When a Si vacancy near the interface of SiO2 on 4H-SiC(1-100) (5.6 Å into the 4H-SiC from interface 2, at a site bonded to 4 C) is calculated with HSE06 hybrid DFT (remark: one site in one model; this method missed its lab check), the optical transition level for charge -2 → -3 above E_V of 4H-SiC is 3.21 eV, the E_relax after vertical transition (-2 → -3) is 0.37 eV, the optical transition level for charge -3 → -2 above E_V of 4H-SiC is 2.50 eV, the E_relax after vertical transition (-3 → -2) is 0.34 eV and the total mass-weighted displacement, -2/-3 is 0.9 amu^½ Å.